DFT results

HISS gives N on O's site near the interface of amorphous Al2O3 on amorphous In3GaZn2O8 (2.4 Å into the amorphous In3GaZn2O8 from interface 1, at a site bonded to 2 Ga + 1 Zn) (remark: one site in one model; the glass itself may hold the carrier; includes a wider rearrangement of the stack; not converged with the cell's size; its depth differs with its charge; the same calculation in HSE06 missed its lab check) a +5/0 trap level above the valence band edge of amorphous In3GaZn2O8 of 2.28 eV. HISS gives substitutional Zn on an Hf site near the amorphous HfO2/amorphous In3GaZn2O8 interface (a-In3GaZn2O8 side, 0.1 Å from interface 1, site with 6 O nearest neighbors) (remark: one site in one model; a metastable level in HSE06; the glass itself may hold the carrier; involves a charge at which the stack's own anions bond to each other; the same calculation in HSE06 missed its lab check) a 0/-1 trap level above the valence band edge of amorphous In3GaZn2O8 of 2.38 eV.